orthorhombic Ba3 In2 O6 (#26)
functional: DFT (r2SCAN)
net magnetization: 0.00 μB per atom

orthorhombic O3 Sr1 (#41), Cs$_{Sr}$ center
functional: r2SCAN, against HSE06's band edges
acceptor level above the VBM: 1.53 eV
deepest defect level measured from the nearest band edge: 1.53 eV